Crystal  Symmetry  System  Functional  Remark  Result
zinc-blende beryllium selenide  -  Au at the Be position (Au(Be)), 1 in every 27 substituted  HSE  doubtful  net spin moment of the cell 1 μB
CrK2OF5  C2/c, #15  neutral missing K atom (V(K)), cell size N_atoms = 36  HSE03  -  net spin moment of the cell 3 μB
TaBiCa2O6  R-3, #148  Sn at the Bi position (Sn(Bi)), 1 in every 4 substituted  AM05  doubtful  net spin moment of the cell 0.406 μB; largest spin moment on one atom 0.135 μB
strontium zinc oxide  Pna2_1, #33  N at the O position (N(O)) (site 1 of 2), 1 in every 16 substituted  r²SCAN  -  net spin moment of the cell 1 μB; largest spin moment on one atom 0.691 μB
pseudobrookite magnesium dititanate  -  Ir at the Ti position (Ir(Ti)), 1 in every 12 substituted  r²SCAN+rVV10  -  net spin moment of the cell 1 μB; largest spin moment on one atom 0.522 μB
chalcopyrite silver gallium sulfide  -  Cu at the Ga position (Cu(Ga)), 1 in every 8 substituted  r²SCAN+rVV10  -  net spin moment of the cell 1.925 μB; largest spin moment on one atom 0.397 μB
Cs2ZrO3  Cmcm  neutral Cs vacancy, 36-atom cell  r²SCAN  -  net spin moment of the cell 1 μB; largest spin moment on one atom 0.053 μB
HfGe2SiO8  Pm, #6  Ag at the Si position (Ag(Si)), 1 in every 4 substituted  GGA-PBEsol  -  net spin moment of the cell 1 μB; largest spin moment on one atom 0.272 μB